Calculated properties

* Ta migration in bulk Ir: DFT-PBEsol (remark: the same calculation in r2SCAN missed its lab check) E_m of the Ta–vacancy complex on Ir sites 2.95 eV